DFT results

Calculations on monoclinic Co3Ni2Pt [C2/m] with r2SCAN yield an abs(P(E_F)) of 61 % and an energy of the lowest non-ferromagnetic order relative to the ferromagnetic state of 12.6 meV per magnetic atom.

Calculations on monoclinic BaW4B4 [C2/m] with r2SCAN yield an abs(P(E_F)) of 0.00 % and an energy of the lowest non-ferromagnetic order relative to the ferromagnetic state of -6 meV per magnetic atom.

With r2SCAN+rVV10, we obtain for tetragonal Ba4Nd4Cd4HF [I-4] (remark: 4f moments left out; the magnetic order is undecided) an abs(P(E_F)) of 11 %.